formula	symmetry	system	method	result
Ni2Mo3Ta	Fmm2	-	PBEsol+DMFT	largest lasting magnetic moment of any d shell in the paramagnetic regime 0.138 μB; largest instantaneous d-shell moment m_inst 1.793 μB; quasiparticle mass renormalisation 1.182
TiW4	R-3m	-	PBEsol+DMFT	largest lasting magnetic moment of any d shell in the paramagnetic regime 0.086 μB; largest instantaneous d-shell moment m_inst 1.581 μB; quasiparticle mass renormalisation 1.031
Cr3N	P6322	(0001) in-plane biaxial strain of -4.5%, no out-of-plane cell relaxation	PBEsol+DMFT	largest lasting magnetic moment of any d shell in the paramagnetic regime 0.242 μB; largest instantaneous d-shell moment m_inst 1.957 μB; quasiparticle mass renormalisation 1.341
Rh2HfSc	Fm-3m	-	PBEsol+DMFT	largest lasting magnetic moment of any d shell in the paramagnetic regime 0.065 μB; largest instantaneous d-shell moment m_inst 1.207 μB; quasiparticle mass renormalisation 1.065
Ti2ZrHfN4	Cmmm	-	PBEsol+DMFT	largest lasting magnetic moment of any d shell in the paramagnetic regime 0.173 μB; largest instantaneous d-shell moment m_inst 1.456 μB; quasiparticle mass renormalisation 1.203
Ir3Nb	R-3m	-	PBEsol+DMFT	largest lasting magnetic moment of any d shell in the paramagnetic regime 0.049 μB; largest instantaneous d-shell moment m_inst 1.690 μB; quasiparticle mass renormalisation 1.011
Sn2Ni	Fm-3m	-	PBEsol+DMFT	largest lasting magnetic moment of any d shell in the paramagnetic regime 0.049 μB; largest instantaneous d-shell moment m_inst 0.954 μB; quasiparticle mass renormalisation 1.132
Pt5NiCr2	I4/mmm	-	PBEsol+DMFT	largest lasting magnetic moment of any d shell in the paramagnetic regime 3.462 μB; largest instantaneous d-shell moment m_inst 3.722 μB